1. orthorhombic Ni$_{3}$Cu$_{2}$Zn$_{3}$ [Immm], +1.5% biaxial strain in the (001) plane: PET-OMat-S (machine-learned potential) strain energy 4.720 meV/atom, half-trace of the in-plane stress tensor (compression negative) 4.042 GPa
2. Chevrel-phase NpMo$_{6}$Se$_{8}$, +1.5% biaxial strain in the (0001) plane: MACE-MPA-0 (machine-learned potential) strain energy 2.964 meV/atom, half-trace of the in-plane stress tensor (compression negative) 1.473 GPa
3. cubic TaMo$_{15}$ [Pm-3m], +1.5% biaxial strain in the (001) plane: SevenNet-0 (machine-learned potential) strain energy 4.914 meV/atom, half-trace of the in-plane stress tensor (compression negative) 3.296 GPa
4. monoclinic NiAgCu$_{2}$ [P2/m], +2% biaxial strain in the (100) plane, other dimensions held: EAM (force field) strain energy 8.063 meV/atom, half-trace of the in-plane stress tensor (compression negative) 4.666 GPa
5. wurtzite CdS [P63mc], +0.5% uniaxial strain along [1-100]: PET-OMAD-S (machine-learned potential) strain energy 0.088 meV/atom, uniaxial tensile stress (negative in compression) 0.232 GPa
6. quaternary Heusler CrFeCoGe, +1.6% biaxial strain in the (001) plane: MACE-MPA-0 (machine-learned potential) strain energy 2.109 meV/atom, half-trace of the in-plane stress tensor (compression negative) 1.969 GPa
7. trigonal Mg$_{2}$BeCd$_{3}$Te$_{6}$ [P3m1], -1% biaxial strain in the (0001) plane: PET-MAD-S 1.6 (machine-learned potential) strain energy 1.417 meV/atom, half-trace of the in-plane stress tensor (compression negative) -0.703 GPa
8. tetragonal Li$_{10}$SiP$_{2}$Se$_{12}$ [P4$_{2}$mc], -0.5% uniaxial strain along [100]: PET-OMat-S (machine-learned potential) strain energy 0.043 meV/atom, uniaxial tensile stress (negative in compression) -0.127 GPa
9. monoclinic ordered Hf$_{0.5}$Zr$_{0.5}$I$_{2}$Cl [C2], +2% biaxial strain in the (001) plane, other dimensions held: r²SCAN+D3(BJ) strain energy 1.124 meV/atom, half-trace of the in-plane stress tensor (compression negative) 0.341 GPa
10. PbO2 [I41/amd], +2% biaxial strain in the (100) plane: HSEsol strain energy 8.337 meV/atom, half-trace of the in-plane stress tensor (compression negative) 4.149 GPa
11. NiWO4 [P2/c], +2% biaxial strain in the (010) plane: SevenNet-0 (machine-learned potential) strain energy 5.726 meV/atom, half-trace of the in-plane stress tensor (compression negative) 4.076 GPa
12. tetragonal SrPbMo$_{2}$O$_{8}$ [I-4], +0.8% uniaxial strain along [001]: r²SCAN strain energy 0.160 meV/atom, uniaxial tensile stress (negative in compression) 0.606 GPa
13. CrB-type NbB [Cmcm], +2% uniaxial strain along [100], other dimensions held: PET-OMAD-S (machine-learned potential) strain energy 5.582 meV/atom, uniaxial tensile stress (negative in compression) 7.992 GPa
14. rhombohedral Ag$_{4}$CuCl$_{5}$ [R3m], +0.8% biaxial strain in the (0001) plane: GGA-PBEsol strain energy 0.099 meV/atom, half-trace of the in-plane stress tensor (compression negative) 0.160 GPa
15. half-Heusler TiPtGe [F-43m], +1.2% biaxial strain in the (110) plane: PET-OMat-S (machine-learned potential) strain energy 3.949 meV/atom, half-trace of the in-plane stress tensor (compression negative) 2.887 GPa
16. monoclinic strontium peroxide [C2/c], +2.25% shear strain between [010] and [001]: PET-OMat-S (machine-learned potential) strain energy 0.781 meV/atom, shear stress σ$_{s}$ 0.728 GPa
17. La2CoNiCu2Si4 [P4mm], -1.5% biaxial strain in the (110) plane: GGA-PBEsol strain energy 4.603 meV/atom, half-trace of the in-plane stress tensor (compression negative) -3.074 GPa
18. orthorhombic YAsTe [Pnma], +1.5% shear strain between [001] and [100]: GGA-PBEsol strain energy 0.281 meV/atom, shear stress σ$_{s}$ 0.320 GPa
19. In2AlSe4 [I-4], +1.5% biaxial strain in the (001) plane, other dimensions held: PET-OMat-S (machine-learned potential) strain energy 2.405 meV/atom, half-trace of the in-plane stress tensor (compression negative) 0.802 GPa
20. chalcopyrite copper gallium selenide [I-42d], +1.2% shear strain between [110] and [001]: r²SCAN strain energy 0.438 meV/atom, shear stress σ$_{s}$ 0.527 GPa
21. tetragonal Zr$_{3}$Au$_{2}$In [P4/mmm], +1% uniaxial strain along [001]: LDA (remark: doubtful) strain energy 0.541 meV/atom
22. cubic Ag$_{12}$In$_{3}$Bi [Im-3m], -1.2% uniaxial strain along [001]: r²SCAN strain energy 0.204 meV/atom, uniaxial tensile stress (negative in compression) -0.177 GPa
23. tetragonal ScMnPt$_{2}$ [P4/mmm], -2.4% biaxial strain in the (001) plane: WC (remark: doubtful) strain energy 15.31 meV/atom
24. tetragonal Y$_{5}$Cu$_{4}$Ga [P4/mmm], -2.4% uniaxial strain along [001]: PET-MAD-S 1.6 (machine-learned potential) strain energy 3.042 meV/atom, uniaxial tensile stress (negative in compression) -1.946 GPa